Calculated properties

GGA-PBEsol run on CuMgO2 (Cmme) finished: average DOS within approximately ±0.2 eV of the Fermi level = 0.253 states/eV per atom